Simulation summary

When Ba2Ga2AlSi (P-4m2) is calculated with vdW-DF2 (remark: doubtful: it includes the strain energy of another functional's geometry), the energy of mixing from BaGaAl and BaGaSi in the P4/nmm structure is 9.122 meV/atom.